Simulation summary

compound; system; theory; remark; result
interstitial Sn atom in amorphous hydrogenated silicon nitride, a-SiN:H, containing 20 at.% H; in charge state +2, E_F = (E_VBM + E_CBM)/2, averaged over the most favourable site per cell; DD-PBE0 on r2SCAN geometries; "not checked against measurements; the glass is a bond-switching model; the guest binds to a flaw of the glass in some cells"; dissolution energy with respect to a free Sn atom -0.49 eV
organosilicate glass (SiCOH) with two methyl groups to three Si (modelled as Si27C18O45H54); one triplet O2 molecule, at one cell's lowest site, centred 2.36 Å from the nearest atom of the undisturbed glass, closest contact O to H 2.52 Å; r2SCAN+rVV10; "not checked against measurements; the glass is a bond-switching model; the search can miss sites where the gas takes an electron or reacts"; "dissolution energy (referenced to the free gas, negative if favorable) -0.22 eV; E_sol(with ZPE) − E_sol(without ZPE) 0.03 eV"